First-principles data

1. TiGeSi2N4O2 (P1), +1% uniaxial strain along [010]: PBE (remark: doubtful) mean electron effective mass 1.51 electron masses
2. Zr$_2$SiPb (Pmn2$_1$), under uniaxial strain of -3% in the [010] direction, other dimensions fixed: PBEsol calculated band gap 0.00 eV
3. ordered Cd$_{0.5}$Zn$_{0.5}$In$_2$O$_4$ (F$\bar{4}$3m), +1.5% [001] uniaxial strain: PBEsol volume 13.6 Å³ per atom
4. NdOI (P4/nmm), at 2 GPa: PBE+D3(BJ) change in volume -5.968 %
5. AlBN2 (R3m): LDA calculated smallest direct gap 3.913 eV
6. CrFe2 (Fmmm), +1% biaxial strain in the (001) plane: r2SCAN density of states within about 0.4 eV of the Fermi level 0.767 states/eV per atom, largest spin moment on one atom 2.432 μB
7. Cd5SeTe4 (R3m), -2.4% biaxial strain in the (0001) plane: optB88-vdW mean electron effective mass 0.05 electron masses
8. YNbO4 (P-4m2), at 12 GPa: mBJ calculated smallest direct gap 3.111 eV [measured: YNbO4 (C2/c) at ambient pressure: band gap 4.1 eV]
9. antiperovskite Fe3GaN (Pm-3m), spins alternating (111) planes: PBE (remark: doubtful: the average over energy may be far from the value at the Fermi level itself, and can even change the other way) density of states within about 0.4 eV of the Fermi level 0.999 states/eV per atom
10. Ni$_6$CoMn (C2/m), (001)-plane biaxial strain: +1%: PBE volume 11.3 Å³ per atom
11. InAs (P6$_3$mc), lattice parameters set to InSb values: SevenNet-l3i5 (machine-learned potential) bulk modulus 13 GPa [measured: unstrained InAs (cubic, F-43m): bulk modulus 58 GPa]
12. ZrSi (Cmmm), lattice parameters set to TiSi values: PBEsol bulk modulus 272 GPa
13. ordered Cd$_{0.75}$Hg$_{0.25}$Te (P$\bar{4}$3m), at p = 2 GPa: HSE06@PBE calculated smallest direct gap 1.165 eV [measured: Cd0.75Hg0.25Te (alloy, F-43m): optical gap 1.03 eV (film, electrodeposited, annealed at 300 C, optical absorption)]
14. GaAuCs$_2$Cl$_6$ (Pmn2$_1$), at p = 4 GPa: PBE calculated band gap 1.10 eV
15. ordered GeS$_{0.25}$Te$_{0.75}$ (Pm), +2% [001] uniaxial strain: GW (G0W0 from PBE) (remark: doubtful: the step to a band edge, which was taken from another method's bands, may not hold here) calculated smallest direct gap 0.454 eV
16. Ta2Cu (P4/mmm): PBE formation energy 0.67 eV per atom
17. FeSe, two-dimensional (2D) nanosheet, under an in-plane biaxial strain of +0.5%: PBE (remark: doubtful) calculated band gap 0.00 eV
18. Ga$_2$BSb$_3$ (P3m1): PET-MAD-S 1.6 (machine-learned potential) formation energy 0.08 eV per atom
19. Cr$_2$SbTe (P$\bar{6}$m2): r²SCAN+rVV10 net magnetic moment 1.75 μB per atom
20. NbMo3S7Se (P3m1), +1% biaxial strain in the (0001) plane, other dimensions held: rev-vdW-DF2 (remark: doubtful) density of states within about 0.4 eV of the Fermi level 0.191 states/eV per atom
21. ZnCdSi (P$\bar{6}$m2): optB88-vdW formation energy 0.28 eV per atom
22. VLiF$_3$ (P6$_3$/mmc): PET-OMat-S (machine-learned potential) (remark: not the ground state) volume 17.2 Å³ per atom
23. ordered In$_{0.6}$Al$_{0.4}$As (Cm), +3% biaxial (100) strain at constant perpendicular cell length: PBE mean distance to the nearest neighbour 2.600 Å, shortest distance from As to its first shell of neighbours 2.529 Å, longest distance from As to its first shell of neighbours 2.753 Å
24. ordered In$_{0.5}$Ga$_{0.5}$Se (P4/mmm), (001)-plane biaxial strain: +1.5%: SCAN (remark: doubtful) energy relative to the unstrained cell 3.940 meV/atom